## the reaction SiH3F* → SiH2F* + H* on Mo(110)
harmonic transition-state theory on RPBE//rev-vdW-DF2 results
remark: it probably has a faster way to split
log10 of the forward rate constant in s⁻¹ (200 °C): 12.8
log10 of the forward rate constant in s⁻¹ (300 °C): 12.8
log10 of the forward rate constant in s⁻¹ (400 °C): 12.8
log10 of the backward rate constant in s⁻¹ (300 °C, per site at unit coverages): 8.6
log10 of the reaction probability per collision from the gas (300 °C): 0.0

## the reaction CH2CHCHC* → CHCHCHC* + H* on Si-terminated C54-TiSi2(111)
harmonic transition-state theory on RPBE//rev-vdW-DF2 results
remark: the surface itself rearranges
log10 of the forward rate constant in s⁻¹ (200 °C): 4.5
log10 of the forward rate constant in s⁻¹ (300 °C): 6.0
log10 of the forward rate constant in s⁻¹ (400 °C): 7.2
log10 of the backward rate constant in s⁻¹ (300 °C, per site at unit coverages): 7.7

## HI* + O* → OH* + I* on an Si-terminated NbSi₂(101̄2) slab
harmonic transition-state theory on RPBE//rev-vdW-DF2 results
remark: the surface itself rearranges
log10 of the forward rate constant in s⁻¹ (200 °C, per site at unit coverages): 11.9
log10 of the forward rate constant in s⁻¹ (300 °C, per site at unit coverages): 11.9
log10 of the forward rate constant in s⁻¹ (400 °C, per site at unit coverages): 12.0
log10 of the backward rate constant in s⁻¹ (300 °C, per site at unit coverages): 3.4

## Ir(CH₂CHCH₂)₂(CH₂CHCH)* decomposition to Ir(CH₂CHCH₂)₂* + CH₂CHCH* on an Si-terminated IrSi(011) slab with axes labelled so that b < a < c
harmonic transition-state theory on r2SCAN+rVV10//rev-vdW-DF2 results
remark: the same calculation in rev-vdW-DF2 missed its lab check on barriers
log10 of the forward rate constant in s⁻¹ (200 °C): 3.2
log10 of the forward rate constant in s⁻¹ (300 °C): 4.7
log10 of the forward rate constant in s⁻¹ (400 °C): 5.6
log10 of the backward rate constant in s⁻¹ (300 °C, per site at unit coverages): -0.7

## elementary step Al(Me-AMD)Cl* → AlCl* + Me-AMD* over the Al–Co-terminated (110) surface of CoAl, Me-amd: N,N'-dimethylacetamidinate
harmonic transition-state theory on optB88-vdW//rev-vdW-DF2 results
remark: the same calculation in rev-vdW-DF2 missed its lab check on barriers
log10 of the forward rate constant in s⁻¹ (200 °C): 7.9
log10 of the forward rate constant in s⁻¹ (300 °C): 8.3
log10 of the forward rate constant in s⁻¹ (400 °C): 8.6
log10 of the backward rate constant in s⁻¹ (300 °C, per site at unit coverages): 10.2

## reaction O2* → 2 O* on Mo/Si-terminated tetragonal MoSi2(110)
harmonic transition-state theory on optB88-vdW//rev-vdW-DF2 results
remark: the same calculation in rev-vdW-DF2 missed its lab check on barriers; it probably has a faster way to split; the saddle is mainly another motion than the bond's breaking
log10 of the forward rate constant in s⁻¹ (200 °C): 11.7
log10 of the forward rate constant in s⁻¹ (300 °C): 11.9
log10 of the forward rate constant in s⁻¹ (400 °C): 12.0
log10 of the backward rate constant in s⁻¹ (300 °C, per site at unit coverages): -24.2
log10 of the reaction probability per collision from the gas (300 °C): 0.0

## loss of one Cl atom from adsorbed SiCl₂ to the W(110) surface, leaving SiCl* and Cl*
harmonic transition-state theory on rev-vdW-DF2 results
remark: this method missed its lab check on barriers; further bonds break past the saddle
log10 of the forward rate constant in s⁻¹ (200 °C): 12.4
log10 of the forward rate constant in s⁻¹ (300 °C): 12.5
log10 of the forward rate constant in s⁻¹ (400 °C): 12.6
log10 of the backward rate constant in s⁻¹ (300 °C, per site at unit coverages): 1.4
log10 of the reaction probability per collision from the gas (300 °C): 0.0

## SiH₂Br* dissociation to SiH₂* + Br* over Si-terminated TiSi(210) (lattice constants b < c < a)
harmonic transition-state theory on rev-vdW-DF2 results
remark: this method missed its lab check on barriers
log10 of the forward rate constant in s⁻¹ (200 °C): 12.1
log10 of the forward rate constant in s⁻¹ (300 °C): 12.2
log10 of the forward rate constant in s⁻¹ (400 °C): 12.3
log10 of the backward rate constant in s⁻¹ (300 °C, per site at unit coverages): 11.1

## reaction Ru(acac)3* → Ru(acac)2* + acac* on Ru/Si-terminated CsCl-type RuSi(110), acac: acetylacetonate
harmonic transition-state theory on rev-vdW-DF2 results
remark: this method missed its lab check on barriers; DFT didn't follow the whole path
log10 of the forward rate constant in s⁻¹ (200 °C): 8.8
log10 of the forward rate constant in s⁻¹ (300 °C): 9.7
log10 of the forward rate constant in s⁻¹ (400 °C): 10.3
log10 of the backward rate constant in s⁻¹ (300 °C, per site at unit coverages): -4.6
log10 of the reaction probability per collision from the gas (300 °C): -2.6

## HCl(ads) + O(ads) → OH(ads) + Cl(ads) on Ni/Si-terminated NiSi(111)
harmonic transition-state theory on rev-vdW-DF2 results
remark: this method missed its lab check on barriers
log10 of the forward rate constant in s⁻¹ (200 °C, per site at unit coverages): 11.7
log10 of the forward rate constant in s⁻¹ (300 °C, per site at unit coverages): 11.6
log10 of the forward rate constant in s⁻¹ (400 °C, per site at unit coverages): 11.6
log10 of the backward rate constant in s⁻¹ (300 °C, per site at unit coverages): 0.6

## the reaction Al(C2H5)2* + NiCl2* → Al(C2H5)2Cl* + NiCl* on Al/Ni-terminated NiAl(110)
harmonic transition-state theory on r2SCAN+rVV10//rev-vdW-DF2 results
remark: the same calculation in rev-vdW-DF2 missed its lab check on barriers; the saddle is only one stage's, and another may be higher; DFT didn't follow the whole path
log10 of the forward rate constant in s⁻¹ (200 °C, per site at unit coverages): 7.5
log10 of the forward rate constant in s⁻¹ (300 °C, per site at unit coverages): 8.2
log10 of the forward rate constant in s⁻¹ (400 °C, per site at unit coverages): 8.7
log10 of the backward rate constant in s⁻¹ (300 °C, per site at unit coverages): 9.4

## elementary reaction chain-C6* → CCCCC* + C* over Ru(0001), chain-C6: a chain of bare carbon atoms
harmonic transition-state theory on rev-vdW-DF2 results
remark: this method missed its lab check on barriers
log10 of the forward rate constant in s⁻¹ (200 °C): 1.3
log10 of the forward rate constant in s⁻¹ (300 °C): 3.3
log10 of the forward rate constant in s⁻¹ (400 °C): 4.6
log10 of the backward rate constant in s⁻¹ (300 °C, per site at unit coverages): -0.8